Computed values

TaTe2, 2D sheet by optB86b-vdW (remark: without LO-TO splitting) -> top zone-centre optical mode 221 cm-1